Simulation summary

crystal; space group; case; functional; remark; result
α-cristobalite SiO2(101) with 4.9 single silanols per nm²; -; band of the O-H stretch of OH bonded to Si (one mode per cell) at the reacting site before the step Mg-O-H* + HfCl4 → Mg-O-HfCl3* + HCl (earlier: MgCp2 binds at O-H and loses Cp as CpH, then H2O replaces the grafted group's Cp with OH, releasing CpH), 1.6 nm² cell; DFT (PBEsol); other bonds also changed, which the equation doesn't show; average interatomic distance in the bonds that stretch 0.977 Å
atomic H on MeCp/Rh(211) (2.2 MeCp per nm²); -; slab area 1.78 × 10⁻¹⁴ cm² per cell; optB88-vdW//rev-vdW-DF2; the same calculation in rev-vdW-DF2 missed its lab check on clean surfaces; reaction energy of formation from gaseous H2 -0.45 eV
NbN; Fm-3m; under (111)[-1-12] shear, all other stress components relaxed; r2SCAN meta-GGA; in r2SCAN the structure is unstable, or nearly so, even before it's strained; "Cauchy shear stress at 1.4% shear strain 1.90 GPa; Cauchy shear stress at 3.5% shear strain 5.16 GPa; Cauchy shear stress at 7% shear strain 10.9 GPa; Cauchy shear stress at 10.5% shear strain 15.9 GPa; Cauchy shear stress at 14% shear strain 19.0 GPa; Cauchy shear stress at 17.5% shear strain 20.4 GPa"
1st TS for Si-N cleavage with HF2⁻(aq) as the etching species and the SiF3-NHSi(CH3)3 cluster standing in for SiCN; -; "3 further explicit waters, etchant at 1 mol/L, associative path; at this point: Si-F forms and H transfer"; ωB97M-V/SMD//B3LYP-D4; -; "Si-N WBO (bond to leaving group) 0.85; central Si atomic charge (IAO) 2.02 e; IAO charge on the leaving N -1.18 e; Si-F Wiberg bond order (forming bond) 0.17"
bare θ-TaN(0001), ending in Ta; -; "C atom (in C5HF6O2; bonded to H and 2 C, and to 2 Ta of the surface) of reacted hexafluoroacetylacetone (enol) (split into C5HF6O2 (on Ta) and H (on Ta)), coverage 1.12 × 10¹⁴ cm⁻²"; PBEsol ΔSCF on r2SCAN+rVV10 geometries; "not checked against measurements; the surface is metastable, as it has a lower form; other products may be lower"; core-level C 1s binding-energy shift (relative to C bonded to H and 2 C in gaseous Hhfac, after adding the adsorbate-free surface's work function) -1.82 eV
Zn at the Σ5 (310)[001] symmetric tilt grain boundary in bcc W; -; one solute atom per 0.79 nm²; DFT (PBEsol); the same calculation in r2SCAN missed its lab check; lowest segregation energy, referenced to a substitutional site in bulk W (negative values favour segregation) -0.55 eV
baddeleyite-type HfO2; -; S–Ti complex (S_O–Ti_Hf), charge -1, spin 1/2, on the O site with 3 Hf at a mean 2.08 Å, about C1 symmetry, nucleus: O with 1 Ti at 1.91 Å and 2 Hf at 2.03 to 2.12 Å, 1.91 Å from the atom with the most spin; HSE06 hybrid DFT; -; "a_iso(¹⁷O) 4.96 MHz; ¹⁷O anisotropic hfi parameter (A∥ − a)/2 0.35 MHz; C_Q(¹⁷O) -0.88 MHz; quadrupole asymmetry parameter 0.40; spin density integrated over the atom's Voronoi cell -0.002 electrons; s contribution to the site's PAW-sphere spin magnetisation -0.001 electrons"
HF/HCl-induced Si–N scission in Si(CH3)(OH)2-NHSiH3 (a cluster mimicking SiCN) in aqueous medium; -; associative mechanism, 3 additional explicit waters, preformed etchant complex at 1 mol/L; ωB97M-V/SMD//B3LYP-D4; "this method missed its lab check; the change with temperature is unreliable; ωB97M-V's Si-N barriers are far below those from measured etch rates"; "Gibbs free energy barrier at 80 °C (largest rise from the reactants or any preceding minimum) 32.6 kJ mol⁻¹; per-bond log10 TST rate (rate in s⁻¹) for 1 M preassociated etchant at T = 80 °C 8.0"